Computed values

When the band of the Ga-O stretch of OH bonded to Ga (the higher in wavenumber of 2 such; one mode per cell) at the reacting site before the step O-H* + MoO2Cl2 → O-MoO2Cl* + HCl on a-InGaZnO4 with 6.9 surface OH sites per nm² (simulation cell of 1.2 nm²) is calculated with r2SCAN+rVV10 (remark: not checked against measurements; one small patch, and a learned potential made the glass), the IIR per cell (E ⊥ surface) is 23 km/mol.